KLiPdCl6 (space group P312), F substituting for Cl, 1 in 36 by r2SCAN+rVV10 -> substitution energy -1.5 eV
rocksalt ScS (space group Fm-3m, No. 225), Cr dopant on a Sc site, substitution level 1/16 by MS-B86bl (remark: doubtful: it includes the strain energy of another functional's geometry) -> substitution energy 2.5 eV
gupeiite (Fe$_3$Si), Zn dopant on a Fe site (next to 4 Fe and 4 Si), substitution level 1/24 by DFT (PBEsol) -> substitution energy 1.3 eV
LN-type ZnTiO$_3$, Ta dopant on a Ti site, substitution level 1/14 by optB88-vdW (remark: doubtful: it includes the strain energy of another functional's geometry) -> substitution energy 1.3 eV
Sc$_5$CSe$_4$ (space group I4/m, No. 87), I dopant on a Se site, substitution level 1/12 by DFT-LDA (remark: doubtful: it includes the strain energy of another functional's geometry) -> substitution energy 2.0 eV
cubic CaF$_2$, Mn dopant on a Ca site, substitution level 1/8 by GAM -> substitution energy 3.6 eV
Zr$_2$SnS$_6$ (space group P-3m1, No. 164), Se dopant on a S site (site 3 of 3), substitution level 1/24 by r2SCAN+D3(BJ) -> substitution energy 0.5 eV
hcp Ru (space group P6$_3$/mmc, No. 194), vanadium on a lattice site, substitution level 1/36 by optPBE-vdW (remark: doubtful: it includes the strain energy of another functional's geometry) -> substitution energy -0.6 eV